Computed values

According to DFT-r2SCAN, PtCuF6 (space group P-1) has a density of 6.38 g/cm³, an energy above competing phases of -69 meV/atom and a cohesive energy of 3.51 eV/atom.
At the r2SCAN with independent particles and HSE06's gap, at long wavelengths level, TeSe2 (space group C2) shows a long-wave birefringence by independent particles of 1.500 and a long-wave refractive index by independent particles of 4.99.
According to a photodiode's simulation (drift-diffusion, with HSE06's gap and AMSET on r2SCAN's bands), AlCdAgTe3 (space group C222) (wavelength: 355, thickness: 2000, diameter: 50, bias: 3, gap: HSE06, bands: semilocal) has a photodiode bandwidth of 12.61 GHz, a quantum efficiency at 355 nm of 100 %, a bandwidth-efficiency product of 12.61 GHz and a saturation current density of 508.9 A/cm².
According to r2SCAN+rVV10, double perovskite InBa2SbO6 has a shear modulus of 93 GPa and a Young's modulus of 233 GPa.